formula  case  theory  remark  ¹¹⁵In NMR quadrupolar coupling parameter C_Q [MHz]
amorphous InGaZnO4  In atom (bonded to 5 O; 3.53 Å from the defect) at interstitial H (charge +1; as a hydroxyl; nearest metals Zn at 2.2 Å, Zn at 2.4 Å, In at 2.5 Å, Ga at 2.7 Å and Ga at 2.8 Å)  HSE06 on r²SCAN geometries  such values missed their lab check, which had only other elements; a learned potential made the glass  -285